DFT results

When Fe2MnNi2 [P4/mmm, #123] is calculated with MEAM (force field), the lowest optical phonon at the zone centre (negative if imaginary) is 48.75 cm⁻¹.
We ran MACE-MPA-0 (machine-learned potential) on O9Sr3Ti2Zr [P4/mmm, #123] (biaxial ε_∥ = -1%, (110) plane) and found that its volume is 13 Å³/atom.
When CaF6LiV [P-31c, #163] (in the LiCaInF6 lattice) is calculated with PBE, the magnetic moment is 0.2 μB/atom.
We ran rev-vdW-DF2 on Sc2B3N5 [Fmm2] and found that its volume is 10 Å³/atom.
When Hg2La [P6/mmm, #191] is calculated with r2SCAN, the density of states within about 0.2 eV of the Fermi level is 0.740 states/eV per atom and the mean Fermi velocity is 5.185 10⁵ m/s.
We ran PBE on SnSi3O8 [C2] (+3% biaxial strain in the (001) plane, other dimensions held) and found that its computed smallest direct gap is 3.696 eV.
When Fe6Ni5Pt [P4/mmm, #123] (-1.6% [110] uniaxial strain) is calculated with PBE, the lattice constant a is 2.563 Å, the lattice constant c is 21.55 Å, the density is 9.665 g/cm³, the mean distance to the nearest neighbour is 2.512 Å, the shortest distance from Ni to its first shell of neighbours is 2.506 Å and the longest distance from Ni to its first shell of neighbours is 2.563 Å.
We ran PBE on an atomically thin sheet of BrGe2P and found that its computed smallest direct gap is 1.181 eV.
We ran PBE0@PBE on an atomically thin sheet of MoSSe and found that its computed band gap is 2.9 eV.
We ran SevenNet-l3i5 (machine-learned potential) on AuBiSr [P6_3/mmc, #194] (biaxial ε_∥ = -0.5%, (10-10) plane) (remark: without LO-TO splitting) and found that its highest zone-center phonon is 91 cm-1.
When NiRu3 [Immm, #71] is calculated with PET-OMat-S (machine-learned potential) (remark: without LO-TO splitting), the highest zone-center phonon is 303 cm-1.
When BInNSb [P3m1, #156] (biaxial ε_∥ = +2.4%, (0001) plane) is calculated with PBEsol (remark: without LO-TO splitting), the highest zone-center phonon is 845 cm-1.